Simulation summary

transition-state theory on HSE06-D3(BJ)//r2SCAN+rVV10 gives the reaction C4H4N* + H* → pyrrole at a full inhibitor layer of pyrrole (bound by pyrrole + OH* → C4H4N* + H2O; 2.7 per nm²) on OH-terminated amorphous Al2O3 (7.2 OH nm⁻²) (slab cell with a surface area of 1.11 nm²) (remark: r2SCAN+rVV10 missed its lab check on layers' densities and losses; one patch of a glass that a learned potential made; the slab has a lower form) a log10 of the net rate per site in s⁻¹ at 150 °C, for this reaction in the absence of competing ones of 6.4, a log10 of the net rate per site in s⁻¹ at 250 °C, for this reaction in the absence of competing ones of 7.7, a log10 of the net rate per site in s⁻¹ at 350 °C, for this reaction in the absence of competing ones of 8.6 and a log10 of the net rate per site in s⁻¹ at 450 °C, for this reaction in the absence of competing ones of 9.2.
r2SCAN-D4//ωB97X-D3(BJ) gives the gas-phase dissociative electron attachment e⁻ + Ru(dmbd)(CO)2 → Ru(CO)2⁻ + dmbd (dmbd: 2,3-dimethylbutadiene) (remark: not checked against measurements) a minimum energy thermochemically required for the reaction at 0 K of 1.35 eV.
rev-vdW-DF2 predicts that a 5-layer stack of WS2 in AbA BcB CaC AbA CaC stacking (sites lettered from the bottom, anions in capitals) (remark: not checked against measurements) has a change in average atomic-site electrostatic potential from layer 1 to layer 2 (numbered from the bottom up) of -52.3 mV, a change in average atomic-site electrostatic potential from layer 2 to layer 3 (numbered from the bottom up) of -61.1 mV, a change in average atomic-site electrostatic potential from layer 3 to layer 4 (numbered from the bottom up) of -60.4 mV and a change in average atomic-site electrostatic potential from layer 4 to layer 5 (numbered from the bottom up) of 51.4 mV.
ωB97M-V//PBE0-D3(BJ) predicts that the gas-phase reaction AlMe3 + H2O → AlMe2(OH) + CH4 (remark: not checked against measurements; the reactants first form a complex; the barrier from the reactants' complex may be much higher) has an enthalpy of activation at 298 K (one step, relative to separated reactants) of -12.0 kJ/mol, a Gibbs free energy of activation at 298 K and 1 bar (one step, relative to separated reactants) of 33 kJ/mol, a Gibbs free energy of activation at 500 K and 1 bar (one step, relative to separated reactants) of 62 kJ/mol and a Gibbs free energy of activation at 700 K and 1 bar (one step, relative to separated reactants) of 91 kJ/mol.
one-shot HSE06 on r2SCAN+rVV10 orbitals and geometries predicts that an isolated slab with 6 metal-atom layers built from bulk ferroelectric Pca21 HfO2 in the (001) orientation (c-axis polarization, 26 Å² cell, 1 H2O added to each surface, 1 H⁺ relocated from the positively poled to the negatively poled surface) (remark: not checked against measurements; rough, as the bare film leaves this phase) has a cumulative H2O adsorption energy per cell on the initially bare film (negative if energetically favoured) of -2.121 eV.
r2SCAN+rVV10 gives AsH3 on the clean rutile SnO2(110) surface (undissociated, 0.78 molecules/nm²) (remark: at best metastable, as a reacted form is lower in r2SCAN+rVV10) a minimum As-Sn distance between adsorbate As and surface Sn of 2.76 Å and a largest As-H bond length change upon adsorption of -0.022 Å.
PBEsol on r2SCAN geometries gives 1/2[110](001) slip in Cu3Pd (space group Pm-3m) (slip between atomic layers separated by 1.84 Å) (remark: not checked against measurements) an unstable stacking fault energy γ_usf with relaxation only normal to the slip plane of 889 mJ/m² and a generalized stacking fault energy (GSFE) at the end of the slip path, relaxed only normal to the fault plane of -42.3 mJ/m².
HSE06 on r2SCAN+rVV10 geometries predicts that t-phase (P42/nmc) ZrO2 with La and Si dopants on 6.25% and 3.12% of the cation sites and compensating vacancies on 1.56% of the O sublattice (fully relaxed Zr29La2SiO63 supercell, one special quasi-random structure) (remark: not checked against measurements) has an E_HOMO − E_HOMO(polar Pca2_1 phase), anion-aligned of -0.17 eV and an E_CBM − E_CBM(polar Pca21 phase), aligned at the anions of 0.20 eV.
scalar-relativistic r2SCAN predicts that a pair of neutral S and La atoms in vacuum (pair potential normalized to the Coulomb repulsion of the bare nuclei, lowest electronic state obtained) (remark: not checked against measurements; r2SCAN's free La atom has a configuration that isn't the lowest in CCSD(T)) has a screening function at an interatomic distance of 1 Å of 0.0122, a screening function at an interatomic distance of 1.1 Å of 0.00905, a screening function at an interatomic distance of 1.2 Å of 0.00654, a screening function at an interatomic distance of 1.3 Å of 0.00460, a screening function at an interatomic distance of 1.4 Å of 0.00315 and a screening function at an interatomic distance of 1.5 Å of 0.00204.
rev-vdW-DF2 gives OH adsorbed on bare Pd(111) (coverage 0.95 per nm², intact) (remark: the same calculation in r2SCAN+rVV10 missed its lab check) an adsorption energy (negative if bound) of -2.64 eV.
DFT-r2SCAN gives Mo-site Al in the Mo(110)/a-Al2O3/Mo(110) junction enriched in O by 6.2 atoms/nm² (1.0 Å from the terminating plane of the electrode at interface 1, local bonding 6 Mo + 3 O, density per area 8.9×10¹³ cm⁻²) (remark: one site in one model; only its sign was checked against measurements) a change in electron barrier height, ΔΦ_B,n (positive = higher EWF) of -0.05 eV.
rev-vdW-DF2 predicts that the reaction Ti(CH3NCH2)(N(CH3)2)* → Ti(N(CH3)2)* + CH3NCH2* on Si-terminated TiSi(210) (axes b < c < a) (remark: this method puts whole depositions too far uphill) has a reaction energy for separately adsorbed reactants and products of 1.00 eV.
HSE06 on r2SCAN geometries gives an O atom (bonded to 2 In and 1 Zn; 1.82 Å from the defect) at interstitial H (charge -1; as a hydroxyl; nearest metals In at 2.5 Å, In at 2.5 Å, In at 2.7 Å, Zn at 2.8 Å and Zn at 2.8 Å) in InGaZnO4 (amorphous, quench rate = 3 K/ps) (remark: such values missed their lab check; a learned potential made the glass; it may ionize in a larger cell; metals trap two of the electrons, and in HSE06 such forms are almost never as stable as charge +1; includes a lasting rearrangement of the glass) an electric quadrupole coupling constant C_Q of the O-17 nucleus of 3.13 MHz.
transition-state theory on RPBE with PBEsol's prefactor gives a single Cu adatom on a monolayer of Cu adopting the in-plane lattice of Rh(111) (remark: not checked against measurements; the added element's arrangement is assumed; only a scale, as the barrier is under 3 kT) a k_hop per path along the easiest direction (T = 25 °C) of 1.2e+11 s⁻¹, a k_hop per path along the easiest direction (T = 100 °C) of 2.1e+11 s⁻¹, a k_hop per path along the easiest direction (T = 250 °C) of 4.2e+11 s⁻¹ and a k_hop per path along the easiest direction (T = 400 °C) of 6.1e+11 s⁻¹.
LAK on r2SCAN geometries predicts that the nearest metal to an H on metal at an O vacancy holding one H (charge +1) in amorphous In-Ga-Zn oxide (In:Ga:Zn = 3:2:1) (remark: such values missed their lab check, which had only other elements; a learned potential made the glass; some sites include a lasting rearrangement of the glass) has a mean magnitude of the ¹¹⁵In quadrupolar coupling constant C_Q over 5 sites where that atom is In of 205 MHz, a lower end of the range of ¹¹⁵In C_Q magnitudes at 5 indium sites of 79 MHz, a max abs(C_Q) for ¹¹⁵In over 5 sites where that atom is In of 340 MHz and a 1σ spread in the magnitude of C_Q(¹¹⁵In) across 5 In sites of 105 MHz.
scalar-relativistic LDA predicts that a pair of neutral S and Ga atoms in vacuum (lowest potential curve found, separated-atom asymptote set to zero) (remark: not checked against measurements) has a potential energy of interaction with the atoms 1.1 Å apart of 43.51 eV, a potential energy of interaction with the atoms 1.2 Å apart of 26.81 eV, a potential energy of interaction with the atoms 1.3 Å apart of 15.44 eV, a potential energy of interaction with the atoms 1.4 Å apart of 7.761 eV, a potential energy of interaction with the atoms 1.5 Å apart of 2.683 eV and a potential energy of interaction with the atoms 1.6 Å apart of -0.577 eV.